Calculated properties

Bi5 S4 Sb1 Te5 (P3m1, #156), under biaxial strain of +2% in the (0001) plane / r2SCAN+D3(BJ) / volume 30.9 Å³/atom
C7H10Se5 (P1) / r2SCAN+rVV10 / volume 12.9 Å³/atom
B2 Ga1 Lu1 O6 (R3̄, #148) / rSCAN / hole mass (harmonic mean over directions) 1.836 m_e
Ru1 Si2 Zr2 (Immm, #71) / r2SCAN / density 6.746 g/cm³ / mean distance to the nearest neighbour 2.562 Å / lattice constant a 3.834 Å / lattice constant b 5.284 Å / lattice constant c 8.254 Å / mean distance from the Ru site to its 4 nearest neighbours 2.395 Å